First-principles data

Crystal & Space group & System & Theory & Remark & Result \\
\hline
YCuSi & P4/nmm, No. 129 & Pb substituting for Si (Pb$_{Si}$), 1-in-8 replacement & vdW-DF-cx & - & density of states within about 0.4 eV of the Fermi level 0.386 states/eV per atom \\
MnCo5Ni2 & P4/mmm & neutral Co vacancy (next to 8 Co and 4 Ni), 32-atom cell & PBEsol & - & density of states within about 0.4 eV of the Fermi level 1.368 states/eV per atom; spin polarisation near the Fermi level -24.35 %; net spin moment of the cell 45.11 μB; largest spin moment on one atom 2.658 μB \\
Nb$_2$Ta$_2$VAl & C2/m, No. 12 & - & HSE06 & - & density of states within about 0.4 eV of the Fermi level 0.736 states/eV per atom \\
Pd9Au2Ag & P4/mmm & neutral Au vacancy, 24-atom cell & HSE06 & - & density of states within about 0.4 eV of the Fermi level 0.758 states/eV per atom \\
Ca$_2$RuIrSn$_4$ & Amm2, No. 38 & Cu substituting for Ir (Cu$_{Ir}$), 1-in-4 replacement & HSE03 & - & density of states within about 0.4 eV of the Fermi level 0.374 states/eV per atom \\
YPtNi & P31m & Fe substituting for Ni (next to 6 Pt and 3 Y), 1 in 9 & r2SCAN & - & density of states within about 0.4 eV of the Fermi level 0.682 states/eV per atom; spin polarisation near the Fermi level -15.15 %; net spin moment of the cell 2.954 μB; largest spin moment on one atom 3.003 μB \\
CoAu3Al6 & P3m1 & neutral Au vacancy (next to 8 Al and 3 Au), 40-atom cell & PBEsol & - & density of states within about 0.4 eV of the Fermi level 0.246 states/eV per atom \\
Hf$_2$Ni$_2$Sn & P4$_2$/mnm, No. 136 & (100) facet, 14.0 Å thick & r2SCAN & - & density of states within about 0.4 eV of the Fermi level 0.557 states/eV per atom \\
Ni$_3$CuS$_8$ & R$\bar{3}$, No. 148 & Zn substituting for Ni (Zn$_{Ni}$), 1-in-6 replacement & HSE06 & doubtful: the cells may be in different spin or electronic states, so their differences needn't come from the stated change & density of states within about 0.4 eV of the Fermi level 0.095 states/eV per atom \\
Ca$_2$GdO$_3$ & C2/m, No. 12 & Lu substituting for Gd (Lu$_{Gd}$), 1-in-4 replacement & r2SCAN & - & density of states within about 0.4 eV of the Fermi level 0.182 states/eV per atom; spin polarisation near the Fermi level -4.18 %; net spin moment of the cell 7.259 μB; largest spin moment on one atom 7.048 μB \\
MgLaRhGe$_2$ & I$\bar{4}$m2, No. 119 & Ba substituting for La (Ba$_{La}$), 1-in-5 replacement & OFR2 & - & density of states within about 0.4 eV of the Fermi level 0.579 states/eV per atom \\
Sr$_2$AgCu$_3$As$_4$ & P$\bar{4}$m2, No. 115 & - & HISS & - & density of states within about 0.4 eV of the Fermi level 0.259 states/eV per atom \\
Ca$_5$Ag$_2$Cd & Fmmm, No. 69 & In substituting for Ag (In$_{Ag}$), 1-in-8 replacement & r2SCAN & - & density of states within about 0.4 eV of the Fermi level 0.685 states/eV per atom \\
A15 Nb3Pt & Pm-3n & Ga substituting for Nb, 1 in 24 & HSE06 & - & density of states within about 0.4 eV of the Fermi level 0.714 states/eV per atom \\
Ba$_2$VS$_4$ & P2$_1$/m, No. 11 & neutral S vacancy (Vac$_{S}$) (site 2 of 3), 28-atom supercell & r2SCAN & - & density of states within about 0.4 eV of the Fermi level 0.286 states/eV per atom; spin polarisation near the Fermi level 99.54 %; net spin moment of the cell 6 μB; largest spin moment on one atom 1.584 μB \\
Y$_5$Zr$_3$N$_8$ & R$\bar{3}$m, No. 166 & - & r²SCAN+D3(BJ)+SOC & - & density of states within about 0.4 eV of the Fermi level 0.206 states/eV per atom \\